{"compound": "the reaction Ir(CH2CH)(acac)* → Ir(CH2CH)* + acac* on Ir(100)", "system": "acac: acetylacetonate", "method": "RPBE//rev-vdW-DF2", "remark": "this method puts whole depositions too far uphill", "reaction energy for separately adsorbed reactants and products [eV]": -0.09}